Computed values

| crystal | space group | theory | result |
|---|---|---|---|
| Hf2Ce2O5Se2 | I4/mmm | DFT-r2SCAN | hole mass (in the ab plane) 2.7 m_e |
| C18H38N4O8 | P-1 | r²SCAN+rVV10 | hole mass (along a) 3.3 m_e; hole mass (at 4° from the normal to the ac plane) 39 m_e |
| CsRbAuBr (cesium rubidium gold bromide) | R3m | r²SCAN+rVV10 | hole mass (in the ab plane) 2.8 m_e; hole mass (along c) 48 m_e |
| Na3LiMn2O6 (sodium lithium manganese oxide) | C2/m | r²SCAN+U | hole mass (along b) 7.1 m_e; hole mass (at 5° from a) 8.2 m_e; hole mass (at 5° from the normal to the ab plane) 13 m_e |
| Cu2MgV2O8 (copper magnesium vanadium oxide) | P2_1/c | DFT-r2SCAN | hole mass (at 10° from [10−1]) 7.9 m_e; hole mass (at 22° from [101]) 12 m_e; hole mass (along b) 14 m_e |
| La6Ti3S14 | P3 | DFT-r2SCAN | hole mass (in the ab plane) 33 m_e |
| LiMoSb2O8 | Cmmm | r²SCAN+U | hole mass (along b) 3.3 m_e; hole mass (along a) 5.2 m_e; hole mass (along c) 11 m_e |
| ScInS2 (scandium indium sulfide) | P6_3/mmc | DFT-r2SCAN | hole mass (in the ab plane) 0.69 m_e; hole mass (along c) 0.15 m_e |
| GdCu3(OH)6Cl3 | P-3m1 | DFT-r2SCAN | hole mass (in the ab plane) 37 m_e; hole mass (along c) 46 m_e |
| Np2AgLiO2Te2 | P-4m2 | DFT-r2SCAN | hole mass (in the ab plane) 3.0 m_e; hole mass (along c) 11 m_e |
| KCaVO4 (potassium calcium vanadium oxide) | Cmcm | DFT-r2SCAN | hole mass (along a) 1.2 m_e; hole mass (along b) 2.9 m_e; hole mass (along c) 10 m_e |
| C6H6N4O4 | P-1 | r²SCAN+rVV10 | hole mass (at 15° from [1−10]) 2.9 m_e; hole mass (at 5° from c) 5.4 m_e; hole mass (at 14° from [110]) 27 m_e |
| FeZrCl6 (iron zirconium chloride) | C2/c | r²SCAN+U+rVV10 | hole mass (along a) 8.6 m_e |
| NaTa3O8 (sodium tantalum oxide) | Ibam | DFT-r2SCAN | hole mass (along c) 0.53 m_e; hole mass (along b) 5.6 m_e; hole mass (along a) 5.8 m_e |
| K2LiCoCl6 | P-3m1 | r²SCAN+U+rVV10 | hole mass (in the ab plane) 1.4 m_e; hole mass (along c) 3.2 m_e |
| Ti3La4O8S4 | C2 | DFT-r2SCAN | hole mass (along a) 2.0 m_e; hole mass (along b) 2.1 m_e |
| ZnCoF5 (zinc cobalt fluoride) | C2/c | r²SCAN+U | hole mass (at 3° from the normal to the bc plane) 2.2 m_e; hole mass (along b) 3.5 m_e; hole mass (at 3° from c) 30 m_e |
| GdTm(PO4)2 | I-4m2 | DFT-r2SCAN | hole mass (in the ab plane) 2.5 m_e; hole mass (along c) 8.1 m_e |
| TiNa2PoO6 | R3 | DFT-r2SCAN | hole mass (in the ab plane) 6.8 m_e; hole mass (along c) 12 m_e |
| rhodium tetrafluoride (RhF4) | Fdd2 | DFT-r2SCAN | hole mass (along a) 5.9 m_e; hole mass (along b) 7.9 m_e; hole mass (along c) 18 m_e |
| NaCaTmF6 | P3 | DFT-r2SCAN | hole mass (in the ab plane) 11 m_e; hole mass (along c) 5.7 m_e |
| RbYPuCl6 (rubidium yttrium plutonium chloride) | P-31c | r²SCAN+rVV10 | hole mass (in the ab plane) 44 m_e |
| ZnAg2SiO4 | Pc | DFT-r2SCAN | hole mass (at 17° from c) 2.4 m_e; hole mass (at 17° from the normal to the bc plane) 8.6 m_e; hole mass (along b) 13 m_e |
| Cs3Er2I9 (cesium erbium iodide) | P6_3/mmc | r²SCAN+rVV10 | hole mass (in the ab plane) 1.4 m_e; hole mass (along c) 4.4 m_e |